Computed values

TASK predicts that Zn on Si's site near the interface of amorphous SiO2 on amorphous InGaZnO4 (model 2) (1.9 Å into the amorphous SiO2 from interface 2, at a site bonded to 4 O) (remark: one site in one model; a metastable level in HSE06; includes a wider rearrangement of the stack; not converged with the cell's size; the same calculation in HSE06 missed its lab check) has a (-1/-2) charge transition level above the VBM of amorphous InGaZnO4 of 0.68 eV.
HISS gives Sn_Ga-H complex near the a-Al2O3/a-InGaZnO4 interface (a-InGaZnO4 side of interface 2, d = 2.5 Å) (remark: one site in one model; one charge is only metastable; includes a wider rearrangement of the stack; the same calculation in HSE06 missed its lab check) a (+2/+1) charge transition level above the VBM of amorphous InGaZnO4 of 4.57 eV.